| Crystal | Case | Method | Remark | Average Cl–Si ICOHP of added Cl bonded to 1 Si [eV] | Mean ICOBI per Cl–Si bond, added Cl with 1 Si neighbors |
|---|---|---|---|---|---|
| Cl adsorbed on clean Si(111)-2×2 (adatom and rest-atom structure), 10.4 atoms/nm² | cell area 1.53 nm² | r2SCAN+rVV10 | a rebuilt layer, which a real surface needn't reach; from a provisional projection | -7.16 | 0.90 |